DFT results

compound	symmetry	lab value	method	refractive index at 589 nm with excitons
germania	I41/amd	GeO2 (quartz, P3121): refractive index 1.735	HSE06+BSE	1.936